Calculated properties

formula	theory	calculated minimum direct band gap [eV]	calculated E_g (with SOC) [eV]
alpha-zinc pyrovanadate	HSE06	4.15	4.04